First-principles data

Compound, Space group, Case, Method, Remark, Result
rhombohedral Sr2SeI2, R-3m, at the lattice parameters of Sr2TeI2, HSE06+D3, -, average distance from each atom to its closest neighbor 3.258 angstrom; ⟨d⟩ from the Se site to its 6 NNs 3.239 angstrom
A15 V3Au, -, "uniaxial ε_[110] = +2%, ε⊥ = 0", DFT (r2SCAN), -, average distance from each atom to its closest neighbor 2.502 angstrom; shortest V nearest-neighbour distance 2.422 angstrom; maximum distance from V to its first-shell neighbors 3.024 angstrom
orthorhombic ordered Co2Si0.5Ge0.5, Pmc21, at the lattice parameters of Ru4SiGe, DFT-PBEsol, -, average distance from each atom to its closest neighbor 2.436 angstrom; ⟨d⟩ from the Co site to its 13 NNs 2.712 angstrom
tetragonal ordered Cs0.5Rb0.5Br0.5I0.5, P4/mmm, "uniaxial ε_[100] = -3%, ε⊥ = 0", DFT-PBEsol, -, average distance from each atom to its closest neighbor 3.600 angstrom; shortest Cs nearest-neighbour distance 3.600 angstrom; maximum distance from Cs to its first-shell neighbors 3.617 angstrom
monoclinic GeO2, C2/m, "uniaxial ε_[001] = +1%, ε⊥ = 0", hybrid DFT (HSE06), -, average distance from each atom to its closest neighbor 1.729 angstrom; shortest O nearest-neighbour distance 1.719 angstrom; maximum distance from O to its first-shell neighbors 1.747 angstrom
nevskite (BiSe), P-3m1, [11-20]–[0001] shear strain: +1.5%, r2SCAN+D3(BJ), -, average distance from each atom to its closest neighbor 2.918 angstrom; shortest Se nearest-neighbour distance 2.855 angstrom; maximum distance from Se to its first-shell neighbors 3.102 angstrom
orthorhombic Hf2FeIr3, Cmmm, "uniaxial ε_[001] = +1.5%, ε⊥ = 0", DFT-PBEsol, -, average distance from each atom to its closest neighbor 2.713 angstrom; shortest Ir nearest-neighbour distance 2.676 angstrom; maximum distance from Ir to its first-shell neighbors 2.951 angstrom
trigonal ZrNb2ReS8, P3m1, [1-100]–[11-20] shear strain: +6.75%, r2SCAN+D3(BJ), -, average distance from each atom to its closest neighbor 2.456 angstrom; shortest Zr nearest-neighbour distance 2.513 angstrom; maximum distance from Zr to its first-shell neighbors 2.544 angstrom
ScCd2Zn, Fm-3m, on the lattice of ScAu2Zn, DFT-PBEsol, -, average distance from each atom to its closest neighbor 2.804 angstrom; ⟨d⟩ from the Cd site to its 8 NNs 2.804 angstrom
trigonal Cu2CoCrO4, P-3m1, ↑↑↓ spin order, DFT-PBEsol, -, average distance from each atom to its closest neighbor 1.860 angstrom
orthorhombic AgCu2, Cmcm, [100]–[010] shear strain: +1.5%, DFT (r2SCAN), -, average distance from each atom to its closest neighbor 2.519 angstrom; shortest Cu nearest-neighbour distance 2.475 angstrom; maximum distance from Cu to its first-shell neighbors 3.124 angstrom
tetragonal WNi4Al3, I4/mmm, at the lattice parameters of WRu4Al3, DFT (r2SCAN), -, average distance from each atom to its closest neighbor 2.574 angstrom; ⟨d⟩ from the Ni site to its 8 NNs 2.610 angstrom
rhombohedral Li6UO6, R-3m, "uniaxial ε_[1-100] = +3%, ε⊥ = 0", DFT (r2SCAN), -, average distance from each atom to its closest neighbor 1.965 angstrom; shortest U nearest-neighbour distance 2.099 angstrom; maximum distance from U to its first-shell neighbors 2.105 angstrom
MgCd2Zn3Te6, Cm, "-2.25% biaxial strain in the (010) plane, other dimensions held", DFT (r2SCAN), -, average distance from each atom to its closest neighbor 2.651 angstrom; shortest Mg nearest-neighbour distance 2.704 angstrom; maximum distance from Mg to its first-shell neighbors 2.741 angstrom
rhombohedral AsP3, R3m, "(0001)-plane biaxial strain: -2.25%, cell clamped out of plane", r2SCAN+D3(BJ), -, average distance from each atom to its closest neighbor 2.291 angstrom; shortest P nearest-neighbour distance 2.252 angstrom; maximum distance from P to its first-shell neighbors 2.329 angstrom
monoclinic Pd4Cu3Sn2, C2/m, "(100)-plane biaxial strain: +2%, cell clamped out of plane", DFT (r2SCAN), -, average distance from each atom to its closest neighbor 2.669 angstrom; shortest Sn nearest-neighbour distance 2.709 angstrom; maximum distance from Sn to its first-shell neighbors 2.982 angstrom
monoclinic Ti5Cr3C2N2, C2, at the lattice parameters of Ti5Mo3C2N2, DFT (r2SCAN), doubtful, average distance from each atom to its closest neighbor 2.016 angstrom; ⟨d⟩ from the Cr site to its 3 NNs 2.054 angstrom
trigonal Nb4W2Mo3, P-3m1, "(0001)-plane biaxial strain: +1%, cell clamped out of plane", DFT (r2SCAN), -, average distance from each atom to its closest neighbor 2.747 angstrom; shortest W nearest-neighbour distance 2.701 angstrom; maximum distance from W to its first-shell neighbors 2.836 angstrom
LaNiAl, C2/m, +2.25% shear strain between [010] and [100], DFT (r2SCAN), -, average distance from each atom to its closest neighbor 2.518 angstrom; shortest Ni nearest-neighbour distance 2.452 angstrom; maximum distance from Ni to its first-shell neighbors 2.804 angstrom
tetragonal FeCo4Sn5, P4/mmm, at the lattice parameters of FeCo4Ga5, DFT (r2SCAN), -, average distance from each atom to its closest neighbor 2.488 angstrom; ⟨d⟩ from the Sn site to its 8 NNs 2.490 angstrom
A15 V3Ir, Pm-3n, "+2.4% biaxial strain in the (110) plane, other dimensions held", DFT (r2SCAN), -, average distance from each atom to its closest neighbor 2.479 angstrom; shortest V nearest-neighbour distance 2.405 angstrom; maximum distance from V to its first-shell neighbors 2.988 angstrom
wurtzite GaAs, P63mc, [0001]–[1-100] shear strain: +3.6%, hybrid DFT (HSE06), -, average distance from each atom to its closest neighbor 2.447 angstrom; shortest As nearest-neighbour distance 2.445 angstrom; maximum distance from As to its first-shell neighbors 2.467 angstrom
ZrTiPd2, P4/mmm, "-1.5% biaxial strain in the (001) plane, other dimensions held", DFT (r2SCAN), -, average distance from each atom to its closest neighbor 2.719 angstrom; shortest Zr nearest-neighbour distance 2.961 angstrom; maximum distance from Zr to its first-shell neighbors 3.055 angstrom
rhombohedral ordered Ga0.8Al0.2P, R3m, "(0001)-plane biaxial strain: +2.4%, cell clamped out of plane", DFT (r2SCAN), -, average distance from each atom to its closest neighbor 2.380 angstrom; shortest Al nearest-neighbour distance 2.382 angstrom; maximum distance from Al to its first-shell neighbors 2.403 angstrom
L12 PtCu3, -, "uniaxial ε_[110] = +3%, ε⊥ = 0", DFT (r2SCAN), -, average distance from each atom to its closest neighbor 2.605 angstrom; shortest Cu nearest-neighbour distance 2.605 angstrom; maximum distance from Cu to its first-shell neighbors 2.684 angstrom
orthorhombic ReFe2Si3, Cmmm, at the lattice parameters of MnFe2Si3, DFT-PBEsol, -, average distance from each atom to its closest neighbor 2.355 angstrom; ⟨d⟩ from the Re site to its 10 NNs 2.430 angstrom
rhombohedral CaS2C2O6F6, R-3, +1.2% biaxial strain parallel to (0001), r2SCAN+D3(BJ), -, average distance from each atom to its closest neighbor 1.449 angstrom; shortest F nearest-neighbour distance 1.341 angstrom; maximum distance from F to its first-shell neighbors 1.341 angstrom; out-of-plane strain ε⊥ for the (0001) orientation -0.664 %
rhombohedral Sc4PtNi2Al, R-3m, "(0001)-plane biaxial strain: -1.5%, cell clamped out of plane", DFT (r2SCAN), -, average distance from each atom to its closest neighbor 2.718 angstrom; shortest Sc nearest-neighbour distance 2.666 angstrom; maximum distance from Sc to its first-shell neighbors 3.188 angstrom
rhombohedral ScBiS3, R3c, "(0001)-plane biaxial strain: +2%, cell clamped out of plane", hybrid DFT (HSE06), -, average distance from each atom to its closest neighbor 2.609 angstrom; shortest Bi nearest-neighbour distance 2.704 angstrom; maximum distance from Bi to its first-shell neighbors 2.991 angstrom
tetragonal La2Pd3CuIn4, P-4m2, at the lattice parameters of La2Pd3CuAl4, DFT (r2SCAN), -, average distance from each atom to its closest neighbor 2.659 angstrom; average distance from the In site to its first coordination shell 2.539 angstrom
tetragonal CaScPb6, P4/mmm, at the lattice parameters of CaScIn6, DFT (r2SCAN), -, average distance from each atom to its closest neighbor 3.219 angstrom; ⟨d⟩ from the Pb site to its 12 NNs 3.244 angstrom
orthorhombic Zr3C4, Immm, at the lattice parameters of Zr3B4, DFT (r2SCAN), -, average distance from each atom to its closest neighbor 1.999 angstrom; average distance from the C site to its first coordination shell 2.191 angstrom